## unpassivated clean InP(110) surface, reaction Mg (adatom) + In (top layer) → Mg (top layer) + In (adatom) (incorporation of an adatom), 1.47 nm² surface cell
r2SCAN+rVV10 results
mean length of the Mg atom's bonds to the host (as an adatom): 2.86 Å
mean length of the Mg atom's bonds to the host (in the top layer): 2.53 Å